First-principles data

## Zr4WC5 (R-3m), Ti substituting for Zr (site 1 of 2), 1 in 16
PET-OMat-S (machine-learned potential) results
substitution energy: 0.28 eV

## wurtzite InSb (11-20), film thickness 7.0 Å
LDA results
remark: doubtful: it includes the strain energy of another functional's geometry
surface energy: 0.50 J/m²